Computed values

VSiO3 (R-3), double counting: following, bands: r2scan, kelvin: 600; r²SCAN+DMFT at 600 K; magnetic-ion character at the poorer band edge in DMFT, set to 0 if gapless or if a wide band determines the gap: 93 %
ZrMnSi (Pnma), double counting: fixed, bands: r2scan, kelvin: 600; r²SCAN+DMFT at 600 K with a fixed double counting; magnetic-ion character at the poorer band edge in DMFT, set to 0 if gapless or if a wide band determines the gap: 0.00 %
Sr5Ni2Pd11 (R-3m), double counting: fixed, bands: r2scan, kelvin: 600; r²SCAN+DMFT at 600 K with a fixed double counting; magnetic-ion character at the poorer band edge in DMFT, set to 0 if gapless or if a wide band determines the gap: 0.00 %
Mo3Fe2C (P4132), double counting: fixed, bands: r2scan, kelvin: 600; r²SCAN+DMFT at 600 K with a fixed double counting; magnetic-ion character at the poorer band edge in DMFT, set to 0 if gapless or if a wide band determines the gap: 0.00 %